Compound, Space group, Case, Method, Result
Mg5Sc4, I4/mmm, "In substituting for Mg (next to 8 Mg and 4 Sc), 5% In", r2SCAN, density of states within about 0.4 eV of the Fermi level 0.905 states/eV per atom
Cu₂TiTe₃, -, "I dopant on a Te site (I_Te) (next to 3 Cu and 2 Ti) in a sheet, dopant: I, 16.7%", r2SCAN, density of states within about 0.4 eV of the Fermi level 0.572 states/eV per atom
MoSi2-type Au2Al, I4/mmm, "(100) surface, 8.3 Å film", r2SCAN+SOC, work function 4.56 eV
(100) monoclinic Au₅Ga₂Ge₂ surface, "C2/m, #12", t_film = 10.7 Å, HSE06, density of states within about 0.2 eV of the Fermi level 0.319 states/eV per atom